{"formula": "monoclinic Ga2O3", "case": "Ca_{Ga}–Ti_{Ga} center, charge +1, spin 1/2, on the Ga site with 6 O at a mean 2.00 Å and the Ga site with 6 O at a mean 2.00 Å, about C1 symmetry, nucleus: Ca with 6 O at 2.14 to 2.30 Å, part of the defect, 2.3 Å from the atom with the most spin", "xc": "r2SCAN on HSE06 geometries", "net spin on the atom (in its Voronoi cell) [electrons]": -0.003}